Compound; System; Functional; Remark; Result
initially bare cubic TaN(100), after adsorbing 15.6 O per nm²; 0.77 nm² cell; r²SCAN+rVV10; "a rebuilt layer, which a real surface needn't reach; r2SCAN+rVV10's magnetism here may be an artefact; the slab may be too thin; the starting surface has a lower form"; "avg. Bader partial charge prior to modification, surface Ta binding 3 added O 1.90 e; average Bader charge on surface Ta atoms with 3 added O, after surface modification 2.62 e; pre-modification average Ta–N back-bond distance (bonds that remain unbroken) at surface Ta sites that bind 3 added O 2.219 Å; final mean length of surviving Ta–N back bonds at surface Ta coordinated by 3 added O 2.268 Å"
(0001) surface of wurtzite CoO bearing 5.7 bridging OH groups per square nanometre, representing cobalt native oxide; reaction OH* + BuSH → SBu* + H2O (BuSH = butanethiol), supercell area 1.40 nm², p_gas = 10 Pa; transition-state theory on r²SCAN+rVV10; "this method missed its lab check on sticking probabilities; includes a rearrangement of the surface"; "activation energy for reaction out of the adsorbed state from the Arrhenius equation at 250 °C 0.10 eV; log10 of the first-order pre-exponential factor for reaction of the adsorbed species in s⁻¹ at 250 °C 12.5; log10 k_fwd (k_fwd in s⁻¹, adsorbed reactant) at 250 °C 11.6"